Compound  Symmetry  Case  Theory  Result
Au3Co2Hf3(10-10) surface  P-62m, No. 189  18.0 Å thick film  DFT-HSE06  work function 3.8 eV
RbPS3  Immm, No. 71  Sn_P defect, site fraction 1/8  DFT-r2SCAN  substitution energy 1.5 eV
CaWO4  I41/a  (101) surface, 4.7 Å film  HLE17  electron affinity (EA) 4.1 eV
AlCuCo4Ni6  Imm2, No. 44  -  MACE-MPA-0 (machine-learned potential)  volume 11 Å^3/atom